Calculated properties

At the r²SCAN+rVV10 level, B$_{2}$H$_{6}$ on clean CoSi$_{2}$(111) with a Si-Co-Si trilayer termination (intact molecule, surface coverage 0.91 nm^-2) (remark: at best metastable, as a reacted form is lower in r2SCAN+rVV10) shows a minimum non-bonding separation of adsorbate B from surface Si of 3.67 Å and a largest change in d(B–H) from the free to the adsorbed molecule of 0.004 Å.